{"compound": "Ga1 In3 N3 Sb1", "space_group": "Pm, no. 6", "method": "r2SCAN", "density of states within about 0.4 eV of the Fermi level [states/eV per atom]": 0.192}
{"compound": "Ni3 Pd1 Si4", "space_group": "Pm, no. 6", "method": "r2SCAN", "density of states within about 0.4 eV of the Fermi level [states/eV per atom]": 0.276}
{"compound": "Ag2 Y1", "space_group": "I4/mmm, no. 139", "method": "LDA", "density of states within about 0.4 eV of the Fermi level [states/eV per atom]": 0.395}
{"compound": "C1 Nb1 V1", "space_group": "P3m1, no. 156", "method": "r2SCAN", "density of states within about 0.4 eV of the Fermi level [states/eV per atom]": 0.531}
{"compound": "W2NbS4Se2", "space_group": "Cm", "method": "r2SCAN+rVV10+SOC", "density of states within about 0.4 eV of the Fermi level [states/eV per atom]": 0.283}
{"compound": "B3 Ru7", "space_group": "P6_3mc, no. 186", "method": "PBEsol", "density of states within about 0.4 eV of the Fermi level [states/eV per atom]": 0.859}
{"compound": "As1 In3 P2", "space_group": "P-3m1, no. 164", "system": "point defect Cd_In (next to 3 As and 3 P), with 8.33% cadmium", "method": "r2SCAN", "density of states within about 0.4 eV of the Fermi level [states/eV per atom]": 0.461}
{"compound": "S1 Ta1 Te1", "space_group": "I-4m2, no. 119", "system": "point defect Va_Ta (q = 0), 24-atom simulation cell", "method": "RPBE", "remark": "doubtful", "density of states within about 0.4 eV of the Fermi level [states/eV per atom]": 0.449}
{"compound": "ordered Hf0.25Zr0.5Ti0.25Te2", "space_group": "P2/m, no. 10", "method": "PBE", "remark": "doubtful: the average over energy may be far from the value at the Fermi level itself, and can even change the other way", "density of states within about 0.4 eV of the Fermi level [states/eV per atom]": 0.362}
{"compound": "ordered TiGe0.75Si1.25", "space_group": "C2, no. 5", "system": "point defect Va_Ti (q = 0) (site 2 of 3), 36-atom simulation cell", "method": "r2SCAN", "density of states within about 0.4 eV of the Fermi level [states/eV per atom]": 0.387}
{"compound": "Li7Sn2", "space_group": "Cmmm", "system": "neutral Sn vacancy (next to 14 Li), 36-atom cell", "method": "LAK", "density of states within about 0.4 eV of the Fermi level [states/eV per atom]": 0.196}
{"compound": "rutile ruthenium oxide", "system": "point defect F_O, with 25% fluorine", "method": "r2SCAN", "density of states within about 0.4 eV of the Fermi level [states/eV per atom]": 0.477}
{"compound": "Mo1 N1 Ta1", "space_group": "P4/nmm, no. 129", "system": "point defect W_Ta, with 12.5% tungsten", "method": "revPBE", "density of states within about 0.4 eV of the Fermi level [states/eV per atom]": 0.312}
{"compound": "ordered MoSSe0.25Te0.75", "space_group": "P3m1, no. 156", "method": "PBE+D3(BJ)", "density of states within about 0.4 eV of the Fermi level [states/eV per atom]": 0.082}
{"compound": "Co1 Ni2 Si6", "space_group": "P-3m1, no. 164", "method": "PBE", "density of states within about 0.4 eV of the Fermi level [states/eV per atom]": 0.203}
{"compound": "molybdenum phosphide", "space_group": "P3m1, no. 156", "system": "point defect S_P, site fraction 1/18", "method": "rSCAN", "density of states within about 0.4 eV of the Fermi level [states/eV per atom]": 0.350}
{"compound": "ReRu3", "space_group": "P63/mmc", "method": "PBEsol", "density of states within about 0.4 eV of the Fermi level [states/eV per atom]": 0.691}
{"compound": "C1 N1 Zr2", "space_group": "R-3m, no. 166", "system": "point defect Va_N (q = 0), 28-atom simulation cell", "method": "PBEsol", "density of states within about 0.4 eV of the Fermi level [states/eV per atom]": 0.244}
{"compound": "Al2 Co1 Ni2 Ti1", "space_group": "Amm2, no. 38", "system": "point defect Va_Al (q = 0) (next to 4 Al, 4 Co, 4 Ni and 2 Ti), 24-atom simulation cell", "method": "PBEsol", "density of states within about 0.4 eV of the Fermi level [states/eV per atom]": 0.694}
{"compound": "MgYAg", "space_group": "P31m", "system": "Au substituting for Ag (9-fold site), 1 in 9", "method": "LDA", "density of states within about 0.4 eV of the Fermi level [states/eV per atom]": 0.857}
{"compound": "Hg1 La1", "space_group": "P4/mmm, no. 123", "system": "ε_biaxial = +3%, strain plane (001)", "method": "PBEsol", "density of states within about 0.4 eV of the Fermi level [states/eV per atom]": 1.133}
{"compound": "TaTi3Si3Ge", "space_group": "Pmm2", "system": "Ga substituting for Ge, 1 in 4", "method": "r2SCAN", "density of states within about 0.4 eV of the Fermi level [states/eV per atom]": 0.534}
{"compound": "tin ditelluride", "system": "2D form", "method": "PBEsol", "density of states within about 0.4 eV of the Fermi level [states/eV per atom]": 0.503}
{"compound": "NbMo2SnS8", "space_group": "P-6m2", "system": "neutral S-on-Mo antisite, 36-atom cell", "method": "PBE", "density of states within about 0.4 eV of the Fermi level [states/eV per atom]": 0.338}